DFT results

[PBE0-D3(BJ)//ωB97X-D3(BJ)] CF3OCF=CF2(g) dissociating to CF3OCCF2(g) and F(g), parent molecule: perfluoro(methyl vinyl ether) (remark: not checked against measurements): BDE at 0 K = 5.16 eV
[r2SCAN+rVV10//rev-vdW-DF2] adsorbed CCHCHCHCC on Mo(321) (remark: the same calculation in rev-vdW-DF2 missed its lab check): energy of formation from CH4(g) and H2(g) = 5.07 eV